DFT results

Pt4 Sn1 Sr1 (#216) by DFT-r2SCAN => absorption of a small sphere in water (400 to 700 nm) 13 μm²/μm³, absorption of a small sphere in water (700 to 1350 nm) 4.0 μm²/μm³
Al2 Pd8 Si1 (#12) by DFT-r2SCAN => absorption of a small sphere in water (400 to 700 nm) 19 μm²/μm³, absorption of a small sphere in water (700 to 1350 nm) 5.5 μm²/μm³
Y2Pd2Sn (Cmmm) by DFT-r2SCAN => absorption of a small sphere in water (400 to 700 nm) 17 μm²/μm³, absorption of a small sphere in water (700 to 1350 nm) 6.8 μm²/μm³
Ga2 La1 Mg3 (#12) by DFT-r2SCAN => absorption of a small sphere in water (400 to 700 nm) 13 μm²/μm³, absorption of a small sphere in water (700 to 1350 nm) 4.3 μm²/μm³
In3 La2 Zn1 (#69) by DFT-r2SCAN => absorption of a small sphere in water (400 to 700 nm) 18 μm²/μm³, absorption of a small sphere in water (700 to 1350 nm) 5.0 μm²/μm³
NiPdSi (P-62m) by DFT-r2SCAN => absorption of a small sphere in water (400 to 700 nm) 15 μm²/μm³, absorption of a small sphere in water (700 to 1350 nm) 4.2 μm²/μm³
Ag3 Au1 In4 Sr2 (#115) by DFT-r2SCAN => absorption of a small sphere in water (400 to 700 nm) 32 μm²/μm³, absorption of a small sphere in water (700 to 1350 nm) 4.0 μm²/μm³
Li3NdBi2 (P-3m1) by DFT-r2SCAN => absorption of a small sphere in water (400 to 700 nm) 11 μm²/μm³, absorption of a small sphere in water (700 to 1350 nm) 2.6 μm²/μm³
Cu4 Y5 Zn1 (#123) by DFT-r2SCAN => absorption of a small sphere in water (400 to 700 nm) 26 μm²/μm³, absorption of a small sphere in water (700 to 1350 nm) 7.8 μm²/μm³
Sr2IrInC (P4/mmm) by DFT-r2SCAN => absorption of a small sphere in water (400 to 700 nm) 31 μm²/μm³, absorption of a small sphere in water (700 to 1350 nm) 6.5 μm²/μm³
Pd5 Sc1 Si1 (#123) by DFT-r2SCAN => absorption of a small sphere in water (400 to 700 nm) 11 μm²/μm³, absorption of a small sphere in water (700 to 1350 nm) 3.1 μm²/μm³
Au2 In5 Sr4 (#10) by DFT-r2SCAN => absorption of a small sphere in water (400 to 700 nm) 30 μm²/μm³, absorption of a small sphere in water (700 to 1350 nm) 4.5 μm²/μm³
Ca3Cu2 (Cmc21) by r2SCAN+rVV10 => absorption of a small sphere in water (400 to 700 nm) 51 μm²/μm³, absorption of a small sphere in water (700 to 1350 nm) 4.7 μm²/μm³
Au1 Nb2 Ni9 (#123) by DFT-r2SCAN => absorption of a small sphere in water (400 to 700 nm) 9.0 μm²/μm³, absorption of a small sphere in water (700 to 1350 nm) 2.5 μm²/μm³
Al1 Co1 Fe1 Ir1 (#216) by DFT-r2SCAN => absorption of a small sphere in water (400 to 700 nm) 11 μm²/μm³, absorption of a small sphere in water (700 to 1350 nm) 6.9 μm²/μm³
Au8 Bi1 Sr3 (#160) by DFT-r2SCAN => absorption of a small sphere in water (400 to 700 nm) 21 μm²/μm³, absorption of a small sphere in water (700 to 1350 nm) 4.3 μm²/μm³
Bi1 In2 Se4 (#74) by r2SCAN+rVV10 => absorption of a small sphere in water (400 to 700 nm) 6.4 μm²/μm³, absorption of a small sphere in water (700 to 1350 nm) 6.3 μm²/μm³
Hf1 Se4 Ta1 (#12) by r2SCAN+rVV10 => absorption of a small sphere in water (400 to 700 nm) 19 μm²/μm³, absorption of a small sphere in water (700 to 1350 nm) 7.1 μm²/μm³
La2MgInN (P4/mmm) by DFT-r2SCAN => absorption of a small sphere in water (400 to 700 nm) 19 μm²/μm³, absorption of a small sphere in water (700 to 1350 nm) 6.0 μm²/μm³
Cu2 Pd5 Y2 Zn1 (#127) by DFT-r2SCAN => absorption of a small sphere in water (400 to 700 nm) 17 μm²/μm³, absorption of a small sphere in water (700 to 1350 nm) 4.5 μm²/μm³
Ba1 Bi4 In3 (#12) by r2SCAN+rVV10 => absorption of a small sphere in water (400 to 700 nm) 13 μm²/μm³, absorption of a small sphere in water (700 to 1350 nm) 3.5 μm²/μm³
Mg13Al16 (I-43m) by DFT-r2SCAN => absorption of a small sphere in water (400 to 700 nm) 4.4 μm²/μm³, absorption of a small sphere in water (700 to 1350 nm) 1.4 μm²/μm³
Co1 Ga5 (#140) by DFT-r2SCAN => absorption of a small sphere in water (400 to 700 nm) 6.5 μm²/μm³, absorption of a small sphere in water (700 to 1350 nm) 1.7 μm²/μm³
In4 Ir1 Rh1 Y2 (#38) by DFT-r2SCAN => absorption of a small sphere in water (400 to 700 nm) 15 μm²/μm³, absorption of a small sphere in water (700 to 1350 nm) 6.4 μm²/μm³